DFT results

formula; case; method; remark; result
Ru(0001), with a quarter layer of O in hcp hollows (2×2); "band of the antisymmetric Hf-N stretch of N bonded to two C and Hf (mixed with the skeletal bend at N bonded to two C and Hf; rock of CH3 bonded to N; one mode per cell) at the reacting site after the step Hf(NMe2)4 → Hf(NMe2)3* + NMe2*, slab model with a cell area of 1.0 nm²"; rev-vdW-DF2; the product may have lower forms; mean length of the stretching bonds 2.075 Å
low-cristobalite SiO2(101) (single-silanol coverage: 4.9 nm⁻²); band of the O-H stretch of OH bonded to Hf and Si (one mode per cell) at the reacting site before the step Hf-O-H* + SiH(NMe2)3 → Hf-O-SiH(NMe2)2* + HNMe2 (earlier: HfCl4 binds at O-H and loses Cl as HCl, then H2O replaces the grafted group's Cl with OH, releasing HCl (three times)), slab model with a cell area of 1.6 nm²; rev-vdW-DF2; -; mean length of the stretching bonds 0.979 Å
AlN(10-10), with one NH2 on each top Al and one H on each top N; "band of the N-C stretch of CH3 bonded to N (mixed with the C-C stretch of CH3 bonded to C; the 3rd highest in wavenumber of 3 such; 2 modes per cell) at the reacting site after the step N-H* + Hf(NEtMe)4 → N-Hf(NEtMe)3* + HNEtMe, 0.9 nm² cell"; DFT (PBEsol); the product may have lower forms; mean length of the stretching bonds 1.454 Å
clean Rh(111); "band of the Rh-Si stretch of Si bonded to three C and Rh (mixed with the skeletal bend at Si bonded to three C and Rh; one mode per cell) at the reacting site after the step SiMe3(NMe2) → SiMe3* + NMe2*, slab model with a cell area of 1.0 nm²"; rev-vdW-DF2; the product may have lower forms; mean length of the stretching bonds 2.394 Å
a-Si3N4 surface model with NH2 and NH terminations (areal densities of 4.3 and 4.3 nm⁻², respectively); "band of the Si-N stretch of NH2 bonded to Si (mixed with the motion of the slab's own bonds; 4 modes per cell) at the reacting site before the step N-H* + HfCl4 → N-HfCl3* + HCl, slab model with a cell area of 1.2 nm²"; rev-vdW-DF2; one small patch, and a learned potential made the glass; mean length of the stretching bonds 1.745 Å
clean Mo(110); band of the symmetric C-H stretch of CH3 bonded to N (one mode per cell) at the reacting site after the step NMe2* → NMe* + CH3* (earlier: NMe2 is adsorbed alone), slab model with a cell area of 1.1 nm²; r2SCAN+rVV10; the product may have lower forms; "mean length of the stretching bonds 1.096 Å; Cartesian force constant between the bond's two atoms (along the bond) 28.9 eV/Å²"
clean α-Al2O3(0001) surface; "band of the symmetric N-C stretch of CH3 bonded to N (mixed with the rock of CH3 bonded to N; the higher in wavenumber of 2 such; one mode per cell) at the reacting site after the step SiMe2(NMe2)2 → SiMe2(NMe2)* + NMe2*, slab model with a cell area of 1.4 nm²"; r2SCAN+rVV10; "other bonds also changed, which the equation doesn't show; the product may have lower forms"; "mean length of the stretching bonds 1.443 Å; Cartesian force constant between the bond's two atoms (along the bond) 21.2 eV/Å²; share of the named motion in the band 68 %"
hydroxyl-terminated monoclinic HfO2(-111) with 2.3 terminal and 2.3 bridged OH per nm²; band of the symmetric Hf-O stretch of OH bonded to two Hf (2 modes per cell) at the reacting site before the step O-H* + O-Hf(OH)3* → (O)2Hf(OH)2* + H2O (earlier: HfCl4 binds at O-H and loses Cl as HCl, then H2O replaces the grafted group's Cl with OH, releasing HCl (three times)), slab model with a cell area of 1.3 nm²; r2SCAN+rVV10; -; "mean length of the stretching bonds 2.115 Å; Cartesian force constant between the bond's two atoms (along the bond) 7.2 eV/Å²"
hydroxylated MgO(111), with 13.1 bridging OH per nm²; band of the antisymmetric N-C stretch of CH3 bonded to N (3 modes per cell) at the reacting site after the step O-H* + Hf(NMe2)4 → O-Hf(NMe2)3* + HNMe2, 0.9 nm² cell; r2SCAN+rVV10; the product may have lower forms; "mean length of the stretching bonds 1.446 Å; Cartesian force constant between the bond's two atoms (along the bond) 20.1 eV/Å²"
amorphous InGaZnO4 with 6.9 OH/nm²; "band of the W-O stretch of O bonded to Ga and W (mixed with the Ga-O stretch of O bonded to Ga and W; one mode per cell) at the reacting site before the step O-H* + O-WF5* → (O)2WF4* + HF (earlier: WF6 binds at O-H and loses F as HF), slab model with a cell area of 1.2 nm²"; rev-vdW-DF2; one small patch, and a learned potential made the glass; mean length of the stretching bonds 1.808 Å
clean Ir(111); "band of the symmetric C-H stretch of CH2 bonded to C and Ir (mixed with the antisymmetric C-H stretch of CH3 bonded to C; one mode per cell) at the reacting site before the step Et* + H* → C2H6 (earlier: C2H6 dissociates at a bond to H), slab model with a cell area of 1.0 nm²"; DFT (PBEsol); -; mean length of the stretching bonds 1.103 Å
otherwise H-covered Si(110); "band of the Si-Cl stretch of Cl bonded to Si (mixed with the motion of the slab's own bonds; 3 modes per cell) at the reacting site after the step SiH2Cl2(g) → SiH2Cl* + Cl* (at two bonded surface atoms (bare Si and bare Si)), 1.3 nm² cell"; rev-vdW-DF2; the product may have lower forms; mean length of the stretching bonds 2.089 Å
pristine TiN(100); "band of the Mo-Cl stretch of Cl bonded to Mo and Ti (mixed with the motion of the slab's own bonds; 2 modes per cell) at the reacting site after the step MoO2Cl2 → MoO2Cl* + Cl*, slab model with a cell area of 1.2 nm²"; r2SCAN+rVV10; the product may have lower forms; "mean length of the stretching bonds 2.401 Å; Cartesian force constant between the bond's two atoms (along the bond) 8.4 eV/Å²"